Simulation summary

A substitutional boron impurity at the beryllium site (B_Be) in wurtzite beryllium oxide (charge +1, atom: Be with 4 O at 1.63 to 1.72 Å, 2.7 Å from the defect) was studied in PBEsol ΔSCF on r2SCAN geometries (remark: such values missed their lab check, which had only other elements), where its Be 1s core-level shift relative to the perfect crystal equals 0.80 eV.